Crystal & Symmetry & Functional & a-axis lattice constant [Å] & c-axis lattice parameter [Å] \\
\hline
trigonal V3WAl2C2 & P3m1 & r2SCAN meta-GGA & 2.918 & 13.22 \\